bare hexagonal La2O3(0001), C atom (bonded to 3 H and Si; one of 2 alike) of intact adsorbed SiMe2(NMe2)2, coverage 0.83 per nm² | PBEsol ΔSCF on r²SCAN+rVV10 geometries (remark: its lab check passed, but had no case like this; a little less sure, as it converged slowly) | core-level C 1s binding energy (from the vacuum level of the adsorbate-free surface, calibrated to one measured line): 288.22 eV
the aqueous cleavage of the W-O bond of WO2(OH)-OWO2OH (a cluster model of WO3) by two HF, 3 further explicit waters, etchant at 1 mol/L, its parts already together, a path on which the metal first binds the new group | ωB97M-V/SMD//B3LYP-D4 (remark: this method missed its lab check; the change with temperature is unreliable; the metal has fewer neighbors than in many solids, so may react far more easily than its film; the metal may hold too few waters; ωB97M-V's barriers on metals are below measured ones; forms with a further bridge, which can be much lower, were left out) | Gibbs energy barrier at 80 °C (largest rise from the reactants or any minimum reached first): 56.6 kJ/mol | log10 of the Eyring rate per bond in s⁻¹ (80 °C, 1 mol/L of preassociated etchant): 4.5
rearranged form of bare β-Si3N4(0001), recoil ejection of Si from the surface, kick 25° from the outward normal at a random open azimuth to the Si atom, which has 3 Si-N bonds to the surface and lies 0.66 Å below the highest atom, 1.50 nm² cell at 0 K, one trajectory after a recoil of 19.74 eV | r²SCAN molecular dynamics | gain in potential energy (at 44.63 fs): 11.41 eV | gain in potential energy (at 58.71 fs): 11.66 eV | gain in potential energy (at 76.83 fs): 12.60 eV | gain in potential energy (at 93.91 fs): 14.64 eV
Al replacing Hf in the TiN(001) / a-HfO2 / TiN(001) stack, 5.2 Å from the electrode's outer plane at interface 1, in the amorphous HfO2, at a site bonded to 6 O, 8.6×10¹³ per cm² | r²SCAN (remark: one site in one model; not checked against measurements) | formation energy at the electrode's Fermi level (against fcc Al and hcp Hf): 0.45 eV
reaction HF + Si(SiH3)3(NHSiH3) → SiF(SiH3)3 + SiH3(NH2) in aqueous solution, undissociated molecules at 1 mol/L in pure water, no explicit solvent | ωB97M-V/SMD//B3LYP-D4 (remark: checked against only a few measurements; the continuum hydrates HF too weakly) | Gibbs energy of reaction at 25 °C: -58.1 kJ/mol | electronic energy of reaction: -49.9 kJ/mol
FE Hf0.5Zr0.5O2(111) (Pca2_1) between (111)-oriented rhodium plates with no voltage across them, 10 cation planes thick, ordered alloy, fcc Rh strained to fit the film, abrupt single-domain model, polarization counted from cubic fluorite, planes counted from the interface that the polarization points away from | r²SCAN+rVV10 (remark: not checked against measurements) | mean cation Bader charge in cation plane 1: 2.59 e | mean cation Bader charge in cation plane 2: 2.67 e | mean cation Bader charge in cation plane 3: 2.67 e | mean cation Bader charge in cation plane 4: 2.67 e | mean cation Bader charge in cation plane 5: 2.67 e | mean cation Bader charge in cation plane 6: 2.67 e
layered hexagonal (held flat) GaN with Cr on 25% of the cation sites, stress-free, one quasi-random Ga36Cr12N48 cell | r²SCAN+rVV10 (remark: an electronic state is unsure) | mean Bader charge of Ga: 1.71 e | mean Bader charge of Cr: 1.59 e | mean Bader charge of N: -1.68 e
the reaction Si3H8* → SiH3SiHSiH3* + H* on Ni/Si-terminated NiSi(111) precovered with 1.7 CH2CHCH2 per nm², 1.16 nm² cell | RPBE//rev-vdW-DF2 (remark: getting through the layer probably has a higher barrier) | reverse activation barrier from the separately adsorbed products: 1.54 eV | energy of the transition state relative to the gas-phase reactant: 0.65 eV